Computed values

compound & symmetry & case & functional & result \\
\hline
ZrSnO4 & #88 & - & r2SCAN shifted to the HSE06 gap & refractive index at 589 nm (across c) 2.16; refractive index at 589 nm (along c) 2.08 \\
W3Co20B6 & #225 & - & DFT-r2SCAN & volume 9.8 Å³/atom \\
Li4InTcO6 & #5 & - & DFT-r2SCAN & site moments (Tc) 1.12 μB \\
EuSnF7 & #14 & - & DFT-r2SCAN & other spins edge below the valence band top 1.20 eV; other spins edge above the conduction band bottom 3.73 eV \\
Rb2HPO3 & #62 & - & DFT-HSE06 & calculated least direct gap 6.73 eV; calculated band gap with spin-orbit coupling 6.73 eV \\
YRh5Sb2 & #71 & 121Sb Mössbauer spectroscopy & DFT-r2SCAN & isomer shift against InSb (Sb) 2.48 mm/s; quadrupole coupling (Sb) -5.16 mm/s; field gradient Vzz (Sb) 11.8 ×10²¹ V/m²; field gradient's asymmetry (Sb) 0.76 \\
CsPbNpTe3 & #11 & - & r2SCAN+rVV10 & formation energy -1.06 eV/atom \\
KEuCu2Te4 & #99 & - & r2SCAN+rVV10 & plasma frequency 4.12 eV; rms Fermi velocity 5.75 ×10⁵ m/s; resistivity times mean free path 28.2 ×10⁻¹⁶ Ω m²; lowest plasma frequency 0.19 eV; highest plasma frequency 5.05 eV; resistivity times mean free path along best axis 18.9 ×10⁻¹⁶ Ω m² \\